Computed values

[r²SCAN] GaPdMg2Ba in P4/mmm, tetragonal: calculated band gap = 0.00 eV
[HSE06] AlMnCu2Te4 in I-42m, tetragonal: calculated band gap = 0.00 eV
[r²SCAN] PdZrSc4 in P4/mmm, tetragonal: calculated band gap = 0.00 eV
[r2SCAN+U] RhMnO4 in Cmmm, orthorhombic: calculated band gap = 0.00 eV